DFT results

Calculations on the TiS3 monolayer/ZrSiTe interface with r²SCAN+rVV10 with HSE06 band edges (remark: this method failed a lab check: a barrier's change between two contacts, against spectra) yield a Schottky barrier to the conduction band of 0.38 eV and a Schottky barrier to the valence band of 0.736 eV.

With r²SCAN with HSE06 band edges, we obtain for the Ti3Ir/3C-SiC (110) interface (remark: this method failed its lab check) a Schottky barrier to the conduction band of -0.19 eV and a Schottky barrier to the valence band of 2.41 eV.

Calculations on AgInS2 (101) covered by Pt2Te3 (0001) with r²SCAN+rVV10 with HSE06 band edges (remark: this method failed a lab check: a barrier's change between two metals on one substrate) yield a Schottky barrier to the conduction band of 0.29 eV and a Schottky barrier to the valence band of 1.17 eV.

Calculations on the Ti0.9La0.1O1.95/4H-SiC heterojunction with r²SCAN with hybrid band edges (remark: a learned potential made the glass; this method failed a lab check: barrier for electrons) yield an electron barrier height of -0.414 eV.

With r²SCAN+rVV10 with HSE06 band edges, we obtain for B4C (010) covered by NbIr3 (100) (remark: this method failed a lab check: a barrier's change between two metals on one substrate) a Schottky barrier to the conduction band of 2.19 eV and a Schottky barrier to the valence band of 1.60 eV.

Calculations on Co (0001) deposited on YPO4 (100) with r²SCAN+rVV10 with HSE06 band edges yield a Schottky barrier to the conduction band of 3.57 eV.

With r²SCAN with HSE06 band edges, we obtain for the IrO2/Ge (110) interface (remark: this method failed its lab check) a Schottky barrier to the conduction band of 0.21 eV and a Schottky barrier to the valence band of 0.45 eV.

Calculations on the Zr2Ni/O-terminated diamond (100) interface with r²SCAN with HSE06 band edges (remark: this method failed its lab check) yield a Schottky barrier to the conduction band of 3.01 eV and a Schottky barrier to the valence band of 2.28 eV.

Calculations on YB2 on AlGaN2(10-10) with r²SCAN with HSE06 band edges (remark: this method failed its lab check) yield a Schottky barrier to the conduction band of 1.74 eV and a Schottky barrier to the valence band of 2.44 eV.

Calculations on WS2 (0001) covered by TiSi2 (010) [Fddd] with r²SCAN+rVV10 with HSE06 band edges (remark: this method failed a lab check: a barrier's change between two metals on one substrate) yield a Schottky barrier to the conduction band of 0.45 eV and a Schottky barrier to the valence band of 1.05 eV.

Calculations on Im-3m Mo(110) on Pa-3 RuS2(100) with r²SCAN+rVV10 with HSE06 band edges (remark: this method failed a lab check: a barrier's change between two metals on one substrate) yield a Schottky barrier to the conduction band of 0.11 eV and a Schottky barrier to the valence band of 1.64 eV.

Calculations on NaHoS2 (10-14) covered by Nb3Te4 (10-10) with r²SCAN+rVV10 with HSE06 band edges (remark: this method failed a lab check: a barrier's change between two metals on one substrate; 4f levels left out) yield a Schottky barrier to the conduction band of 0.74 eV and a Schottky barrier to the valence band of 2.37 eV.

Calculations on the VB/ZnO (10-10) interface with r²SCAN with HSE06 band edges (remark: this method failed its lab check) yield a Schottky barrier to the conduction band of -0.20 eV and a Schottky barrier to the valence band of 2.70 eV.

Calculations on CeO2 (111) covered by V3Sn (111) with r²SCAN+rVV10 with HSE06 band edges (remark: this method failed a lab check: a barrier's change between two metals on one substrate) yield a Schottky barrier to the conduction band of 0.74 eV and a Schottky barrier to the valence band of 2.74 eV.

Calculations on H as an interstitial at the interface of NiSi(212) on Si(001) (1.69×10¹⁴ per cm²) with HSE06 (remark: a nearly equal site gives another shift; an idealized interface; the same calculation in r2SCAN failed its lab check) yield a Schottky barrier height for electrons, φ_Bn of 0.80 eV and a p-type Schottky barrier height of 0.35 eV.

Calculations on the La/Ge (110) interface with r²SCAN with HSE06 band edges yield a Schottky barrier to the conduction band of 0.66 eV and a Schottky barrier to the valence band of -0.01 eV.